Computed values

formula; space group; system; theory; remark; result
ZrMnRh2; P4/mmm; -; r²SCAN, from the Fermi surface; -; mean plasma energy ħω_p 4.24 eV
(110) Nb3W surface; Fm-3m; -; r²SCAN; -; E_surf 2.5 J/m^2
Ag2TeBr6; P21/c; -; r²SCAN+rVV10; -; "shear elastic modulus 7 GPa; Young's modulus 18 GPa"
(001) double perovskite Ca3WO6 surface; -; -; r²SCAN; "from the mean of two faces 1.0 eV apart; about 0.8 eV more on a face of like energy"; "electron affinity χ from a semilocal functional 2.17 eV; ionization potential (semilocal DFT) 5.81 eV"
CdI2-type GeTe2; -; -; r²SCAN+rVV10; -; K0 29 GPa
CuMg2GaS4; I-42m; -; HSEsol; -; mean atomic volume 20 A^3/atom
AuAlSe2; P42/m; -; r²SCAN+rVV10; -; magnetization M 0.0 μ_B/atom
BiGa15Te8Se32; I-4; -; r²SCAN; -; "mass per unit volume 5.21 g/cm^3; energy above the convex hull of competing phases 19 meV atom⁻¹; cohesive energy (E_coh) 3.05 eV atom⁻¹"
Ag2MgGeTe4; I-4; -; HSE; -; formation energy from the elements -0.4 eV atom⁻¹
PdAu6; R-3m; -; r²SCAN; -; formation energy from the elements 0.0 eV atom⁻¹
pyrite-type MgTe2; Pa-3; (100) surface; the study of adsorption in HSE06 (starting from r²SCAN+rVV10's structures); -; HSE06 adsorption energy of CO -0.31 eV
CrIr7; Fm-3m; -; r²SCAN; -; mean atomic volume 14 A^3/atom